DFT results

Calculations on a sheet of Hf2ZrSn2S10 (Cm) (1 layer) with r²SCAN+D3(BJ) yield a cleavage energy Ecl of 0.30 J/m^2.

Calculations on a nanosheet of Sn₂TeS₆ (P3̄1m) (2-layer-thick film) with rVV10 yield a cleavage energy Ecl of 0.36 J/m^2.

Calculations on a nanosheet of PVS₄ (C2/m) (2-layer-thick film) with rVV10 yield a cleavage energy Ecl of 0.38 J/m^2.

With HSE06+D3, we obtain for a nanosheet of Sn₃S₅Se (P31m) (2-layer-thick film) a cleavage energy Ecl of 0.22 J/m^2.